{"compound": "OH-terminated α-cristobalite SiO₂(101) with 4.9 single Si-OH groups per nm²", "system": "band of the Hf-O stretch of O bonded to B and Hf (one mode per cell) at the reacting site after the step B-O-H* + HfCl4 → B-O-HfCl3* + HCl (earlier: BCl3 binds at O-H and loses Cl as HCl, then H2O replaces the grafted group's Cl with OH, releasing HCl (twice)), 1.6 nm² cell", "method": "rev-vdW-DF2", "remark": "such values missed their lab check in r2SCAN+rVV10; the product may have lower forms; less sure, as it couples to atoms that were held", "vibrational frequency in the harmonic approximation [1/cm]": 605}
{"compound": "the aqueous cleavage of the Si-O bond of Si(OH)2F-OSi(OH)3 (a cluster model of SiO2) by HF", "system": "2 further explicit waters, etchant at 1 mol/L, associative path", "method": "LC-ωPBE-D3(BJ)/SMD//B3LYP-D4", "remark": "this method missed its lab check", "effective activation Gibbs energy at 25 °C (maximum rise above the lowest preceding minimum, reactants included) [kJ/mol]": 46.3, "log10 of the per-bond transition state theory rate in s⁻¹ at 25 °C in 1 M etchant": 4.7}
{"compound": "In₂O₃ (amorphous)", "system": "O atom (bonded to 5 In; 2.93 Å from the defect) at an O vacancy with one H 2.1 Å away (charge -1; as H on metal; the missing O was bonded to 3 In; the metals nearest to the vacant site are In at 1.6 Å, In at 1.8 Å, In at 2.1 Å, In at 3.6 Å and In at 3.8 Å)", "method": "DFT-r2SCAN", "remark": "such values missed their lab check; a learned potential made the glass; it may ionize in a larger cell; metals trap two of the electrons, and in HSE06 such forms are almost never as stable as charge +1", "nuclear quadrupole coupling constant C_Q of ¹⁷O [MHz]": 1.45, "EFG asymmetry parameter η": 0.49}
{"compound": "an extra P atom in amorphous Ru50Ti50", "system": "relaxed from the largest voids, mean over sites", "method": "DFT-r2SCAN", "remark": "not checked against measurements; a learned potential made the glass; the glass settled further at some sites", "dissolution energy relative to bulk P [eV]": -2.10, "saddle-point energy of the lowest-barrier hop relative to bulk P [eV]": -1.11}
{"compound": "amorphous Ga-Zn-O with Ga:Zn = 1:2", "system": "O atom (bonded to 1 Ga and 2 Zn; to 1 Ga and 3 Zn without the defect; 3.89 Å from the defect) at an O vacancy (charge 0; the missing O was bonded to 4 Zn; nearest metals Zn at 1.7 Å, Zn at 1.8 Å, Zn at 2.0 Å, Zn at 3.1 Å and Zn at 3.3 Å)", "method": "DFT-r2SCAN", "remark": "not checked against measurements; a learned potential made the glass; with the core hole its sign may differ", "initial-state chemical shift of the O 1s binding energy from its mean in the defect-free film [eV]": -0.58, "defect-induced initial-state shift in the O 1s binding energy of the same atom [eV]": -0.40}
{"compound": "elementary step HCOOH* → HCO* + OH* over Mo(321) in the presence of 1.2 preadsorbed C₆H₆ species per nm²", "system": "1.67 nm² cell", "method": "rev-vdW-DF2", "remark": "not checked against measurements", "reaction energy with each species adsorbed separately [eV]": -1.69}
{"compound": "Pt", "space_group": "Fm-3m", "system": "free-standing 1.13 nm thick (111) film, 5 atomic layers, with 7.5 H atoms/nm² adsorbed in an ordered layer on the top face", "method": "PBEsol + non-self-consistent spin-orbit coupling", "N(EF) per atom of the conductor [states/(eV atom)]": 1.90}
{"compound": "InGaZnO₄ (space group R3m) with 4% Ge substitution on the In sublattice (4.9×10²⁰ cm⁻³)", "system": "crystal with Ga and Zn in separate layers, periodic array of neutral dopants, at the undoped r2SCAN lattice, no spin-orbit coupling", "method": "DFT-r2SCAN", "remark": "not checked against measurements", "EF − E_CBM [eV]": 0.785}
{"compound": "α-quartz germania", "space_group": "P3₁21", "system": "(Hf_Ge–Si_Ge) defect complex, charge 0, C1 symmetry, local vibrational mode: the 5th highest of 9, in a phonon gap", "method": "DFT-r2SCAN", "KE(defect Si)/KE(mode)": 0.33, "fraction of the mode's kinetic energy on one O atom 1.62 Å from the defect Si atom": 0.23, "fraction of the mode's kinetic energy on one O atom 1.61 Å from the defect Si atom": 0.10, "fraction of the mode's kinetic energy on one O atom 1.63 Å from the defect Si atom": 0.09, "fraction of the mode's kinetic energy on one O atom 1.64 Å from the defect Si atom": 0.09, "squared amplitude of the normalised mass-weighted eigenvector on a nearby Ge atom (highest value among 3 such atoms)": 0.07}
{"compound": "Nb₂N (diniobium nitride)", "space_group": "P3̄1m", "system": "Znᵢ defect", "method": "DFT-r2SCAN", "remark": "not checked against measurements; it pushes an atom of N off its site", "dissolution energy of Zn, referenced to bulk Zn [eV]": 4.56}
{"compound": "silicon-rich amorphous SiN:H network in which H makes up 13% of the atoms (Si₅₂N₅₆H₁₆ cell)", "system": "reaction Si-Si + HCl → Si-Cl + H-Si of one molecule with one Si-Si bond, at one 2.41 Å bond picked as typical, with the attacked Si bonded to 1 H, 2 N and 1 Si, and the leaving Si to 3 N and 1 Si at angles of 107°, 110° and 111° to the bond, in the product", "method": "r²SCAN+rVV10", "remark": "the glass is a bond-switching model", "internuclear distance r(Si–Si), attacked atom to leaving atom [Å]": 4.37, "separation between the Si under attack and the incoming molecule's Cl [Å]": 1.98, "distance between the Cl of the molecule and the transferred H [Å]": 4.64, "separation between the departing silicon and the hydrogen being transferred [Å]": 1.48}
{"compound": "oxygen interstitial near the heterointerface of an amorphous Al₂O₃ film on amorphous InGaZnO₄", "system": "0.9 Å into the amorphous Al2O3 from interface 2, bonded to 2 O at charge +2, bonded to 3 Al at charge -2, Fermi level at the VBM of amorphous InGaZnO4, against O2 molecules", "method": "HISS", "remark": "one site in one model; not converged with the cell's size; not checked against measurements", "ΔHf (q = 0) [eV]": 0.86}
{"compound": "the reaction Rh(EtCp)(chd)* → Rh(chd)* + (EtCp)* on Rh(111) precovered with 7.6 CO per nm²", "system": "1.57 nm² cell, chd: 1,3-cyclohexadiene", "method": "rev-vdW-DF2", "remark": "a lower path may have been missed; DFT didn't follow the whole path", "d(Rh–C) at the transition state for the bond being cleaved [Å]": 2.55, "modulus of the imaginary harmonic frequency of the transition structure on a rigid slab [1/cm]": 42, "Bader charge on the adsorbate in the transition state (net) [e]": 0.86, "ΔZPE‡ (forward) [eV]": 0.00}
{"compound": "amorphous In-Ga-O with In:Ga = 3:1", "system": "O atom (bonded to 2 In and 2 Ga; 2.99 Å from the defect) at an O vacancy holding two H (charge 0; as two H on metals; the missing O was bonded to 2 In and 2 Ga; nearest metals Ga at 1.8 Å, In at 2.3 Å, Ga at 2.5 Å, In at 2.6 Å and Ga at 3.5 Å)", "method": "LAK on r²SCAN geometries", "remark": "such values missed their lab check; a learned potential made the glass", "nuclear quadrupole coupling constant C_Q of ¹⁷O [MHz]": 3.02}
{"compound": "the aqueous reaction HCl + GeF3(NH2) → NH3 + GeF3Cl", "system": "undissociated molecules at 1 mol/L in pure water, no explicit solvent", "method": "ωB97M-V/SMD//B3LYP-D4", "remark": "checked against only a few measurements", "reaction Gibbs energy ΔrG at 25 °C [kJ/mol]": -12.4, "electronic reaction energy [kJ/mol]": -17.3}
{"compound": "oxygen monovacancy in the near-interface region of nitrogen-incorporated SiO₂ on the 4H-SiC polar faces", "system": "0.6 Å into the amorphous SiO2 from interface 2, the C face, (000-1), of 4H-SiC against nitrided SiO2, total charge 0, reaction: Si-C + H2 → Si-H + H-C", "method": "HISS", "remark": "one path at one site in one model; the reactants have a lower arrangement; not checked against measurements", "barrier for the forward reaction [eV]": 2.01, "energy of reaction (final minus initial state) [eV]": -0.78}